Computed values

DD-PBE0 on HSE06 geometries run on wurtzite aluminum nitride (P63mc, #186), C–S defect pair (C_N–S_N), charge +1, spin 1/2, about Cs symmetry, nucleus: Al with 4 N at 1.88 to 1.90 Å, 4.76 Å from the atom with the most spin, mean of 2 alike finished: quadrupole coupling eQVzz/h of ²⁷Al = 2.49 MHz, net spin on the atom (in its Voronoi cell) = 0.004 electrons
DD-PBE0 on HSE06 geometries run on sapphire (aluminum oxide), Be incorporated on the Al sublattice (Be_Al), charge +2, spin 3/2, about C3 symmetry, nucleus: Al with 6 O at 1.85 to 1.97 Å, 1.92 Å from the atom with the most spin, mean of 3 alike (remark: the sign means little, as η is near 1) finished: quadrupole coupling eQVzz/h of ²⁷Al = -3.27 MHz
PBEsol on HSE06 geometries run on ferroelectric orthorhombic hafnia, Al–Si defect pair (Al_Hf–Si_Hf), charge 0, spin 1/2, about C1 symmetry, nucleus: Al with 5 O at 1.86 to 1.95 Å, part of the defect, 1.95 Å from the atom with the most spin (remark: a lower, rearranged state exists; the electron may be partly the host's own) finished: quadrupole coupling eQVzz/h of ²⁷Al = -4.57 MHz, net spin on the atom (in its Voronoi cell) = -0.007 electrons
r2SCAN on HSE06 geometries run on zircon-type hafnium silicate, Al–N defect pair (Al_Si–N_O), charge +1, spin 1/2, about C1 symmetry, nucleus: Al with 3 O at 1.69 to 1.71 Å and 1 N at 1.94 Å, part of the defect, 1.94 Å from the atom with the most spin (remark: this charge is never the stable one) finished: quadrupole coupling eQVzz/h of ²⁷Al = 12.8 MHz, net spin on the atom (in its Voronoi cell) = -0.001 electrons